At the r2SCAN+rVV10 level, the reaction O-H* + Ru(tmm)(CO)3 → O-Ru(CO)3(tmm·H)* (Ru(tmm)(CO)3 = tricarbonyl(trimethylenemethane)ruthenium) at a full inhibitor layer of trimethoxy(propyl)silane (bound by Si(nPr)(OMe)3 + H* → SiC5H13O2* + CH4O; 2.0 per nm²), less one molecule per cell, on amorphous TiO2 with 4.1 OH per nm² (1.46 nm² cell) (remark: one patch of a glass that a learned potential made) shows a H–C distance of the forming or breaking bond in the activated complex of 2.06 Å, a Ru–O distance of the forming or breaking bond in the activated complex of 2.70 Å, an O–H distance of the forming or breaking bond in the activated complex of 0.98 Å and a Ru–C distance of the forming or breaking bond in the activated complex of 3.11 Å.